Simulation summary

r2SCAN shifted to the HSE06 gap+SOC run on Ba1 O14 Sr4 U3 (space group No. 64) finished: refractive index at 589 nm (along a) = 1.98, refractive index at 589 nm (along b) = 1.99, refractive index at 589 nm (along c) = 1.99